CaPtPdAl2 (P4/nmm), neutral Al vacancy (5-fold site), 30-atom cell by HSE06 hybrid DFT → average DOS within approximately ±0.4 eV of the Fermi level 0.361 states/eV per atom
triclinic SrAg3Ga9 (#2), neutral vacancy on the gallium sublattice (site 5 of 5), simulation box of 26 atoms by DFT (PBEsol) → average DOS within approximately ±0.4 eV of the Fermi level 0.335 states/eV per atom
hexagonal Ti2Sn (#194), palladium on the tin site, x_Pd = 16.7% by r2SCAN meta-GGA → average DOS within approximately ±0.4 eV of the Fermi level 0.969 states/eV per atom
Zn2PSb2As (Cc) by r2SCAN meta-GGA → average DOS within approximately ±0.4 eV of the Fermi level 0.118 states/eV per atom, enthalpy of mixing ΔH_mix from the Cmc21 end members Zn2PSb3 and Zn2PAs3 -2.832 meV atom⁻¹
tetragonal Ba3Ni2O6 (#139) by r2SCAN meta-GGA → average DOS within approximately ±0.4 eV of the Fermi level 0.533 states/eV per atom, DOS spin polarization near EF 26.04 %, maximum local spin moment 0.954 Bohr magnetons
tetragonal Sc2Rh5B2Si (#127), bismuth on the silicon site, 1 out of 4 by r2SCAN+SOC → average DOS within approximately ±0.4 eV of the Fermi level 0.250 states/eV per atom
trigonal Pd6S (#163), neutral native palladium interstitial, simulation box of 42 atoms by r2SCAN-L → average DOS within approximately ±0.4 eV of the Fermi level 0.682 states/eV per atom
monoclinic Ti2Nb2Ge7Si (#5), neutral vacancy on the niobium sublattice (next to 8 Ge and 2 Si), simulation box of 24 atoms by SCAN → average DOS within approximately ±0.4 eV of the Fermi level 0.359 states/eV per atom
epsilon-Ti2N (P42/mnm), Nb substituting for Ti, 1 in 16 by HSE06 hybrid DFT → average DOS within approximately ±0.4 eV of the Fermi level 0.344 states/eV per atom
cubic YB6 (#221), gold on the yttrium site, 1 out of 4 by r2SCAN meta-GGA → average DOS within approximately ±0.4 eV of the Fermi level 0.120 states/eV per atom
tetragonal La2Pd4As3Te (#115), bismuth on the arsenic site (4-fold site), x_Bi = 8.33% by DFT (PBEsol) → average DOS within approximately ±0.4 eV of the Fermi level 0.458 states/eV per atom
tetragonal MgNiAu6 (#123), neutral antisite magnesium on the gold sublattice (site 1 of 2), simulation box of 32 atoms by DFT-LDA → average DOS within approximately ±0.4 eV of the Fermi level 0.470 states/eV per atom
rhombohedral Pt3Ag3Te8 (#166), iodine on the tellurium site (next to 1 Ag and 3 Pt), 1 out of 16 by r2SCAN+SOC → average DOS within approximately ±0.4 eV of the Fermi level 0.552 states/eV per atom
FeB4 (Pnnm), Ni substituting for Fe, 1 in 8 by r2SCAN+rVV10 → average DOS within approximately ±0.4 eV of the Fermi level 0.313 states/eV per atom
monoclinic Ta4CrCo7 (#10), distant pair by DFT (PBEsol) → average DOS within approximately ±0.4 eV of the Fermi level 1.327 states/eV per atom, pair association energy (negative favors association) -0.034 eV
trigonal La3NiIn5 (#157) by TASK → average DOS within approximately ±0.4 eV of the Fermi level 0.402 states/eV per atom
cubic La3AlO (#221) by r2SCAN+SOC → average DOS within approximately ±0.4 eV of the Fermi level 0.649 states/eV per atom
hexagonal Rh2Al5 (#194), cobalt on the rhodium site (9-fold site), 1 out of 8 by AM05 → average DOS within approximately ±0.4 eV of the Fermi level 0.193 states/eV per atom
orthorhombic Mn2FeGe3 (#65), neutral antisite germanium on the iron sublattice, simulation box of 36 atoms by DFT (PBEsol) → average DOS within approximately ±0.4 eV of the Fermi level 0.622 states/eV per atom, DOS spin polarization near EF -20.46 %, net spin magnetisation per cell 26.69 Bohr magnetons, maximum local spin moment 1.871 Bohr magnetons
Al3BN2P2 (P3m1) by DFT-LDA → average DOS within approximately ±0.4 eV of the Fermi level 0.072 states/eV per atom
Sc2RhGa8 (Cmmm), neutral Ga vacancy (site 3 of 3), 33-atom cell by r2SCAN meta-GGA → average DOS within approximately ±0.4 eV of the Fermi level 0.331 states/eV per atom
trigonal Ti6AuAs2 (#157), neutral antisite titanium on the arsenic sublattice, simulation box of 27 atoms by HSE06 hybrid DFT → average DOS within approximately ±0.4 eV of the Fermi level 0.617 states/eV per atom
cubic TiNbMoCo (#216) by HSE06 hybrid DFT → average DOS within approximately ±0.4 eV of the Fermi level 0.400 states/eV per atom
tetragonal Sc2Pd2Pb (#127), zinc on the lead site, 1 out of 6 by HSE12s → average DOS within approximately ±0.4 eV of the Fermi level 0.460 states/eV per atom
Ti3VO8 (P2/m), Cl substituting for O (site 4 of 4), 1 in 32 by DFT (PBEsol) → average DOS within approximately ±0.4 eV of the Fermi level 0.267 states/eV per atom, DOS spin polarization near EF 80.48 %, net spin magnetisation per cell 5 Bohr magnetons, maximum local spin moment 1.012 Bohr magnetons
Zn2Al7 (P-31m), Ni substituting for Zn, 1 in 6 by DFT (PBEsol) (remark: doubtful) → average DOS within approximately ±0.4 eV of the Fermi level 0.353 states/eV per atom
tetragonal Ir3Ni4 (#139) by rev-vdW-DF2 → average DOS within approximately ±0.4 eV of the Fermi level 1.525 states/eV per atom
tetragonal Au6Cu (#123), neutral carbon interstitial defect, simulation box of 28 atoms by vdW-DF3-opt1 → average DOS within approximately ±0.4 eV of the Fermi level 0.297 states/eV per atom
tetragonal Sc10Ge4N3 (#139), sulfur on the nitrogen site (site 1 of 2), 1 out of 6 by optB88-vdW → average DOS within approximately ±0.4 eV of the Fermi level 0.698 states/eV per atom
monoclinic Pd4Ag3Cu (#12) by DFT (PBEsol) → average DOS within approximately ±0.4 eV of the Fermi level 0.639 states/eV per atom
orthorhombic Pt3Si (#62), zinc on the platinum site (site 2 of 2), 1 out of 24 by MS-B86bl → average DOS within approximately ±0.4 eV of the Fermi level 0.338 states/eV per atom
monoclinic BaAu3Si (#12), neutral antisite barium on the gold sublattice (8-fold site), simulation box of 30 atoms by rev-vdW-DF2 → average DOS within approximately ±0.4 eV of the Fermi level 0.409 states/eV per atom